Computed values

We ran r²SCAN+rVV10 on a full inhibitor layer of (diethylamino)trimethylsilane (bound by SiMe3(NEt2) + H* → SiC3H9* + C4H11N) on amorphous Al2O3 with 7.2 OH/nm² (A = 1.11 nm², θ = 2.7 molecules nm⁻²) (remark: one patch of a glass that a learned potential made; the slab has a lower form; this layer may not form) and found that its mean Si-O bond length to the surface is 1.64 Å, its average Bader charge on each molecule's largest adsorbed fragment is 0.84 e and its change in the cell's dipole moment from the uninhibited surface (positive if its positive end points outward) is -0.02 e Å.

When an inhibitor layer of dichlorodimethylsilane (bound by SiMe2Cl2 + H* → SiC2H6Cl* + HCl) on amorphous SiO2 with 4.1 OH per nm² (1.45 nm² cell, 0.7 molecules per nm²) is calculated with r²SCAN+rVV10 (remark: one patch of a glass that a learned potential made; the slab has a lower form; this layer may not form), the mean Si-O bond length to the surface is 1.62 Å, the average Bader charge on each molecule's largest adsorbed fragment is 0.89 e and the change in the cell's dipole moment from the uninhibited surface (positive if its positive end points outward) is 0.19 e Å.

We ran r²SCAN+rVV10 on an inhibitor layer of (dimethylamino)trimethylsilane (bound by SiMe3(NMe2) + H* → SiC3H9* + C2H7N) on amorphous InGaZnO4 with 6.9 OH/nm² (A = 1.16 nm², θ = 0.9 molecules nm⁻²) (remark: one patch of a glass that a learned potential made; the slab has a lower form) and found that its mean Si-O bond length to the surface is 1.63 Å, its average Bader charge on each molecule's largest adsorbed fragment is 0.84 e and its change in the cell's dipole moment from the uninhibited surface (positive if its positive end points outward) is -0.06 e Å.

When a full inhibitor layer of (dimethylamino)trimethylsilane (bound by SiMe3(NMe2) + H* → SiC3H9* + C2H7N) on native oxide of tungsten, modeled as amorphous WO3 with 4.1 OH per nm² (A = 1.46 nm², θ = 2.7 molecules nm⁻²) is calculated with r²SCAN+rVV10 (remark: one patch of a glass that a learned potential made; sensitive to the site), the mean Si-O bond length to the surface is 1.69 Å, the average Bader charge on each molecule's largest adsorbed fragment is 0.89 e and the change in the cell's dipole moment from the uninhibited surface (positive if its positive end points outward) is 1.06 e Å.